Computed values

compound & symmetry & system & theory & remark & formation energy E_f [eV] \\
\hline
Au₄Ag₇Sb & C2/m & neutral Ag vacancy defect (site 2 of 4), supercell size: 36 atoms, reference: pure elements & DFT-PBEsol & - & 0.79 \\
Ag₂PdO₂ & C2/m & neutral Ag vacancy defect, supercell size: 35 atoms, reference: pure elements & DFT-r2SCAN & - & 0.97 \\
Mg₃Hf₂TiN₆ & C2/m & neutral Mg vacancy defect (site 2 of 2), supercell size: 36 atoms, reference: pure elements & MACE-MPA-0+D3(BJ) (machine-learned potential) & - & 5.02 \\
Ti₅GeSi₂ & Fmmm & neutral Ge-on-Ti antisite (14-fold site), supercell size: 32 atoms, reference: pure elements & DFT-r2SCAN & - & 1.97 \\
MgHfRh₄Zn₂ & P4/mmm & neutral Hf-on-Rh antisite, supercell size: 32 atoms, reference: pure elements & DFT-r2SCAN & doubtful: it includes the strain energy of another functional's geometry & 1.81 \\
CaH₁₂O₆Cl₂ & P321 & neutral Cl vacancy defect, supercell size: 42 atoms, reference: pure elements & DFT-HSE06 & doubtful: it includes the strain energy of another functional's geometry & 4.39 \\
Nb₂IrRh & P4/mmm & neutral interstitial H atom, supercell size: 32 atoms, reference: pure elements & PET-OMAD-S (machine-learned potential) & - & -0.12 \\
Hf₂Zr₄CN₅ & Pmmm & neutral Zr vacancy defect (site 1 of 3), supercell size: 48 atoms, reference: pure elements & PET-MAD-S 1.6 (machine-learned potential) & - & 4.21 \\
InGa₅N₅As & Cm & neutral N vacancy defect (site 1 of 5), supercell size: 36 atoms, reference: pure elements & SG4 & doubtful: it includes the strain energy of another functional's geometry & 1.55 \\
K2S2O5 & P21/m & neutral S vacancy (next to 2 O), 36-atom cell, from the pure elements & DFT-PBEsol & - & 3.16 \\
MgIr₂In & P4/mmm & neutral interstitial H atom, supercell size: 32 atoms, reference: pure elements & r²SCAN+SOC & doubtful: it includes the strain energy of another functional's geometry & -0.16 \\
UPb2TeO8 & P21/c & neutral O vacancy (site 1 of 4), 24-atom cell, from the pure elements & r²SCAN+rVV10 & - & 3.43 \\
In3Al3P4Sb2 & P1 & neutral P vacancy (site 3 of 4), 48-atom cell, from the pure elements & DFT (LDA) & doubtful: it includes the strain energy of another functional's geometry & 3.08 \\
Au2Sn3 & P63/mmc & neutral Sn vacancy (4-fold site), 40-atom cell, Sn-rich & OFR2 & doubtful: it includes the strain energy of another functional's geometry & 0.61 \\
RuIr₃ & P4/mmm & neutral Ir vacancy defect (next to 12 Ir), 32-atom host supercell, Ir-rich regime & SG4 & - & 2.06 \\
Y₄CNO₂ & I4/mmm & neutral native N interstitial, supercell size: 32 atoms, reference: pure elements & PET-MAD-S 1.6 (machine-learned potential) & - & -0.51 \\